When Mo((CH3)3CN) adsorbed on Si-terminated tetragonal MoSi2(112) is calculated with rev-vdW-DF2 (remark: this method missed its lab check), the E_form using solid Mo and CH4, NH3 and H2 gases as references is 2.14 eV.
When Cl-doped SnO2 (P42/mnm, 1.56% of O sites substituted, 8.6×10²⁰ cm⁻³) (periodic impurities in the neutral charge state, lattice vectors from r2SCAN before doping, defect point group C2v, SOC off) is calculated with TASK on r²SCAN geometries (remark: the same calculation in HSE06 missed its lab check; another form is close in energy, and other methods may prefer it), the Fermi level position above the VBM is 3.654 eV, the optical band gap widening is 1.168 eV, the electron Drude effective mass is 0.394 m_e and the unscreened plasma energy ħω_p is 1.74 eV.